First-principles data

Formula; Symmetry; System; Theory; Result
MgZn4Se5; I-4m2; -4.5% biaxial strain in the (001) plane, other dimensions held; PBEsol; "lowest optical phonon at the zone centre (negative if imaginary) 34.66 cm⁻¹; mean electronic relative permittivity 6.700; long-wavelength refractive index (mean over directions) 2.588; birefringence (extraordinary less ordinary index) 0.003"
K2ScSbTe3S; Pm; +1.2% uniaxial strain along [001]; r²SCAN; "lowest optical phonon at the zone centre (negative if imaginary) 49.83 cm⁻¹; mean electronic relative permittivity 8.276; long-wavelength refractive index (mean over directions) 2.877"
AgHg2AlTe4; I-42m; at 1.5 GPa; LDA; lowest optical phonon at the zone centre (negative if imaginary) 22.69 cm⁻¹
Cs₃TaS₂Po₂; Fmm2; -; r²SCAN; lowest optical phonon at the zone centre (negative if imaginary) 28.39 cm⁻¹
IrAg₂CuAl₄; P3m1; -; PET-MAD-S 1.6 (machine-learned potential); lowest optical phonon at the zone centre (negative if imaginary) 44.17 cm⁻¹
PtPdSn₄; P4/mmm; -; PET-OMAD-S (machine-learned potential); lowest optical phonon at the zone centre (negative if imaginary) 66.98 cm⁻¹
TiPd3; I4/mmm; -; HSE06; lowest optical phonon at the zone centre (negative if imaginary) 135.3 cm⁻¹
BaHBrCl; Pm; at p = 4 GPa; HSE06; lowest optical phonon at the zone centre (negative if imaginary) 51.17 cm⁻¹